Q: What does LAK on r²SCAN geometries give for Ge (Fd-3m) with Mg on 1.56% of the Ge sites (6.8×10²⁰ cm⁻³) (periodic array of neutral dopants, at the undoped r2SCAN lattice, no spin-orbit coupling, conduction band edge taken at L) (remark: the same calculation in HSE06 missed its lab check; the band is ill-defined at some k-points; the Fermi level is uncertain)?
A: The shift of the absorption edge to higher energy is 0.625 eV.